DFT results

According to HSE06, a neutral vacant F site (next to 1 V) in Na2NiVF7 in Imma (44-atom supercell) (remark: not the ground state) has a calculated gap between filled and empty levels of 0.620 eV, a net spin moment of the cell of 17 μB and a largest spin moment on one atom of 2.284 μB. At the HSE06 level, K4Ag2SbBi in Amm2 shows a calculated band gap of 1.48 eV.